Calculated properties

The undissociated screw dislocation in indium(III) phosphide (space group F-43m) (Burgers vector 1/2⟨110⟩, line along ⟨110⟩, core structure: glide set, reconstructed with a double period, dipole array with cores 20 Å apart) was studied in HSE06 on r2SCAN geometries (remark: the same calculation in r2SCAN missed its lab check; the lowest core is split in two, so its energy depends on the cell), where its ΔE_core per unit dislocation length, referenced to the core configuration most stable in r2SCAN equals 0.021 eV/Å.